Simulation summary

Task: estimate the AMSET without the carriers' screening of phonons (r2SCAN's bands fitted to HSE06's, with spin-orbit coupling) result for Cu$_2$In$_2$Te$_3$S (C2, no. 5).
Answer: p-type carrier mobility at 600 K computed with AMSET 57 cm²/Vs, AMSET-calculated p-type power factor maximized over carrier concentration at 600 K 22.2 μW/(cm K²), p-type Seebeck coefficient S (10¹⁹ cm⁻³, 600 K, AMSET) 359 μV K⁻¹, ZT_max (p-type, T = 600 K, κ$_{ph}$ assumed) 0.74, hole drift mobility along the second-best axis at T = 600 K from AMSET 54 cm²/Vs and hole POP scattering rate at 600 K (undoped crystal) 49.7 per ps